Computed values

cubic perovskite NbBaO3 in Pm-3m
functional: r2SCAN
rms atomic displacement of barium per Cartesian direction at 298 K: 0.075 angstrom
rms atomic displacement of niobium per Cartesian direction at 298 K: 0.051 angstrom
rms atomic displacement of oxygen per Cartesian direction at 298 K: 0.074 angstrom